Within rVV10, AsFCl2 [Cm] (1.5 GPa) (remark: without LO-TO splitting) is found to have a highest-frequency Γ mode without LO–TO splitting of 477 cm^-1.

Cs2CaMgSb2 [P-4m2] was studied in GGA-PBEsol (remark: without LO-TO splitting), where its highest-frequency Γ mode without LO–TO splitting equals 214 cm^-1.